First-principles data

LaScTaNbO8 (space group P2) / MS2 (remark: doubtful) / harmonic average of the effective mass of holes over crystal directions 2.164 m_0
Na2TiO3 (space group C2/c), -0.5% uniaxial strain along [001] / PBEsol (remark: doubtful) / harmonic average of the effective mass of holes over crystal directions 1.437 m_0
YGaAlN₃ (space group P3m1, no. 156), cell parameters taken from InGaAlN₃ / r2SCAN / harmonic average of the effective mass of holes over crystal directions 0.965 m_0
Ga3AlPAs3 (space group Cm) / PBEsol / harmonic average of the effective mass of holes over crystal directions 0.147 m_0
PbSnO₂, free-standing 2D crystal / GLLB-SC / harmonic average of the effective mass of holes over crystal directions 4.535 m_0
alpha-quartz SiO₂ (space group P3₂21, no. 154), at p = 1.5 GPa / PBEsol (remark: doubtful) / harmonic average of the effective mass of holes over crystal directions 3.135 m_0
Mg₄HfSnO₈ (space group P2/m, no. 10) / r2SCAN (remark: doubtful) / harmonic average of the effective mass of holes over crystal directions 2.257 m_0
Rb₂SeCl₃I₃ (space group R3m, no. 160), at p = 2 GPa / PBEsol / harmonic average of the effective mass of holes over crystal directions 0.742 m_0
GaAlPSb (space group Pmm2, no. 25) / PBEsol (remark: doubtful: the gap is so narrow that the bands may be inverted) / harmonic average of the effective mass of holes over crystal directions 0.151 m_0
Pb₂ZrSnO₆ (space group I4/m, no. 87) / PBE / harmonic average of the effective mass of holes over crystal directions 0.834 m_0
RbAgSe (space group F4̄3m, no. 216) / PBE / harmonic average of the effective mass of holes over crystal directions 0.276 m_0
KLaSn₂O₆ (space group P4/mmm, no. 123) / PBE (remark: doubtful) / harmonic average of the effective mass of holes over crystal directions 2.006 m_0
Mg₂SnO₃ (space group P3̄m1, no. 164) / LDA / harmonic average of the effective mass of holes over crystal directions 1.066 m_0
Al2PAs (space group R3m) / RPBE / harmonic average of the effective mass of holes over crystal directions 0.284 m_0
Y₃BiO₄Se₂ (space group Amm2, no. 38), -0.5% biaxial strain parallel to (010) / LDA / harmonic average of the effective mass of holes over crystal directions 0.556 m_0 / energy difference ΔE with respect to the unstrained lattice 0.504 meV atom⁻¹ / ⟨σ∥⟩ (tension positive) -0.963 GPa
Sr₃CaPtO₆ (space group R3̄c, no. 167) / PBE / harmonic average of the effective mass of holes over crystal directions 1.701 m_0 / Hill-averaged shear modulus GH 54.90 GPa / isotropic Young's modulus in the Voigt–Reuss–Hill (VRH) scheme 139.4 GPa / elastic stiffness constant C11 161.5 GPa / elastic stiffness constant C12 67.44 GPa
Cs₂LiIrC₆N₆ (space group Fm3̄m, no. 225) / mBJ / harmonic average of the effective mass of holes over crystal directions 2.352 m_0
SnScSbTe₄, free-standing 2D crystal / revTPSS / harmonic average of the effective mass of holes over crystal directions 0.209 m_0
4H-SiC (space group P63mc), +2.4% uniaxial strain along [1-100] / LDA / harmonic average of the effective mass of holes over crystal directions 0.738 m_0; vs experiment: unstrained SiC (4H, P63mc): hole mass 1 m_e (density-of-states)
HfWO₅ (space group I4mm, no. 107), cell parameters taken from TiWO₅ / LDA (remark: doubtful) / harmonic average of the effective mass of holes over crystal directions 1.520 m_0
BaTiO3 (space group Pm-3m), on the lattice of PbTiO3 / PBEsol (remark: doubtful) / harmonic average of the effective mass of holes over crystal directions 1.115 m_0
InBN2 (space group R3m) / RPBE / harmonic average of the effective mass of holes over crystal directions 0.336 m_0
ZnGa6SiN8 (space group P-42m) / AM05 (remark: doubtful) / harmonic average of the effective mass of holes over crystal directions 0.503 m_0
Ga₃AlP₃As (space group Cm, no. 8), +1.5% biaxial strain parallel to (010) / PBE / harmonic average of the effective mass of holes over crystal directions 0.173 m_0 / energy difference ΔE with respect to the unstrained lattice 4.895 meV atom⁻¹ / ⟨σ∥⟩ (tension positive) 2.358 GPa